r2SCAN with spin–orbit coupling run on TlCuZrS3 [Cmcm, orthorhombic] (remark: The undoped crystal's own electrons and holes change the coefficient by 10 μV/K or more up to 10¹⁹ per cm³ at 900 K, and the second set's often at heavier doping and lower temperature too. Those values hang on the gap, and on giving electrons and holes the same relaxation time. r2SCAN usually makes a gap too narrow. HSE06 gives these bands a gap of 1.54 eV) finished: Seebeck coefficient Sa of the undoped material at 600 K = -105 uV/K, Seebeck coefficient Sa of the undoped material at 900 K = -128 uV/K, intrinsic Sbb(600 K) = -693 uV/K, intrinsic Sbb(900 K) = -165 uV/K, intrinsic c-axis thermopower at 600 K = 596 uV/K, intrinsic c-axis thermopower at 900 K = 483 uV/K